Calculated properties

amorphous HfO2 with 6.7 OH/nm², (cyclopentadienyl)trimethoxohafnium adsorbed on a full inhibitor layer of bis(dimethylamino)dimethylsilane (bound by SiMe2(NMe2)2 + H* → SiC4H12N* + C2H7N; 1.7 per nm²), less one molecule per cell,, 1.19 nm² surface unit cell, gas-phase pressure of 10 Pa; transition-state theory on optB88-vdW//r2SCAN+rVV10 (remark: not checked against measurements; one patch of a glass that a learned potential made; with estimated vibrations); base-10 logarithm of the equilibrium fractional coverage of the intact adsorbate at 250 °C, without reactions -1.4
clean Ru(0001) surface, (cyclopentadienyl)tris(dimethylamido)hafnium adsorbed on a full inhibitor layer of 1,2,4-triazole (bound by triazole → C2H3N3*; 3.8 per nm²), 1.57 nm² surface unit cell, gas-phase pressure of 10 Pa; transition-state theory on r2SCAN+rVV10 (remark: not checked against measurements; with estimated vibrations); base-10 logarithm of the equilibrium fractional coverage of the intact adsorbate at 250 °C, without reactions -6.7
amorphous SiO2 with 4.1 OH per nm², RuO4 adsorbed on a full inhibitor layer of CF3COOH (bound by CF3COOH + OH* → C2O2F3* + H2O; 3.4 per nm²), 1.45 nm² cell, gas at 10 Pa; transition-state theory on r2SCAN+rVV10 (remark: not checked against measurements; one patch of a glass that a learned potential made; the slab has a lower form; with estimated vibrations); base-10 logarithm of the equilibrium fractional coverage of the intact adsorbate at 250 °C, without reactions -7.8
clean TiN(100), (1-ethyl-1,4-cyclohexadiene)(ethylbenzene)ruthenium adsorbed on a full inhibitor layer of butanal (bound by butanal → C4H7O* + ½ H2; 5.6 per nm²), less one molecule per cell,, 1.78 nm² surface unit cell, gas-phase pressure of 10 Pa; transition-state theory on optB88-vdW//r2SCAN+rVV10 (remark: not checked against measurements; with estimated vibrations); base-10 logarithm of the equilibrium fractional coverage of the intact adsorbate at 250 °C, without reactions -7.2
clean Mo(110) surface, (benzene)(1,3-cyclohexadiene)ruthenium adsorbed, 1.12 nm² surface unit cell, gas-phase pressure of 10 Pa; transition-state theory on r2SCAN+rVV10 (remark: crowded by its periodic images; the adsorbed molecule has a nearly broken bond); base-10 logarithm of the equilibrium fractional coverage of the intact adsorbate at 250 °C, without reactions 0.0
amorphous Al2O3 with 7.2 OH/nm², MoO2Cl2 adsorbed on a full inhibitor layer of trichloro(propyl)silane (bound by Si(nPr)Cl3 + H* → SiC3H7Cl2* + HCl; 2.7 per nm²), less one molecule per cell,, 1.11 nm² surface unit cell, gas-phase pressure of 10 Pa; transition-state theory on r2SCAN+rVV10 (remark: not checked against measurements; one patch of a glass that a learned potential made; the slab has a lower form; with estimated vibrations); base-10 logarithm of the equilibrium fractional coverage of the intact adsorbate at 400 °C, without reactions -5.7
amorphous Si3N4 surface with 4.3 NH2 nm⁻² and 4.3 NH nm⁻², MoO2Cl2 adsorbed on a full inhibitor layer of CF3COOH (bound by CF3COOH + NH2* → C2O2F3* + NH3; 3.4 per nm²), 1.16 nm² surface unit cell, gas-phase pressure of 10 Pa; transition-state theory on r2SCAN+rVV10 (remark: not checked against measurements; one patch of a glass that a learned potential made; the slab has a lower form; with estimated vibrations); base-10 logarithm of the equilibrium fractional coverage of the intact adsorbate at 400 °C, without reactions -7.5
hydroxylated monoclinic ZrO2(-111), with 4.5 bridging OH per nm², bis(cyclopentadienyl)ruthenium adsorbed, 1.33 nm² cell, gas at 10 Pa; transition-state theory on HSE06-D3(BJ)//r2SCAN+rVV10 (remark: not checked against measurements); base-10 logarithm of the equilibrium fractional coverage of the intact adsorbate at 250 °C, without reactions -3.3
pristine C54-TiSi2(001), tricarbonyl(trimethylenemethane)ruthenium adsorbed on a full inhibitor layer of butanal (bound by butanal → C4H7O* + H*; 3.8 per nm²), 1.57 nm² surface unit cell, gas-phase pressure of 10 Pa; transition-state theory on r2SCAN+rVV10 (remark: not checked against measurements; the inhibitors move aside, over an unknown barrier; the slab has a lower form; with estimated vibrations); base-10 logarithm of the equilibrium fractional coverage of the intact adsorbate at 250 °C, without reactions -8.2
clean W(110) surface, tris(dimethylamino)silane adsorbed on a full inhibitor layer of butanethiol (bound by BuSH → C4H9* + S* + ½ H2; 2.7 per nm²), 1.48 nm² surface unit cell, gas-phase pressure of 10 Pa; transition-state theory on rev-vdW-DF2//r2SCAN+rVV10 (remark: not checked against measurements; with estimated vibrations); base-10 logarithm of the equilibrium fractional coverage of the intact adsorbate at 250 °C, without reactions -7.4
Si(100)-2×1:H, with a single H on every dimer atom, GeH4 adsorbed, 1.18 nm² surface unit cell, gas-phase pressure of 10 Pa; transition-state theory on ωB97M-V//r2SCAN+rVV10 (remark: not checked against measurements); base-10 logarithm of the equilibrium fractional coverage of the intact adsorbate at 250 °C, without reactions -8.2
Cu2O(100) model of the Cu native oxide, with 5.6 bridging OH sites per nm², tetrakis(dimethylamido)hafnium adsorbed on a full inhibitor layer of butylphosphonic acid (bound by BuPO3H2 + OH* → PC4H10O3* + H2O; 5.6 per nm²), 1.43 nm² surface unit cell, gas-phase pressure of 10 Pa; transition-state theory on HSE06-D3(BJ)//r2SCAN+rVV10 (remark: not checked against measurements; with estimated vibrations); base-10 logarithm of the equilibrium fractional coverage of the intact adsorbate at 250 °C, without reactions -10.7